DFT results

formula & space group & theory & enthalpy of formation [eV/atom] \\
\hline
triclinic C$_{6}$H$_{6}$N$_{2}$O$_{2}$Se & No. 2 & rVV10 & -0.19 \\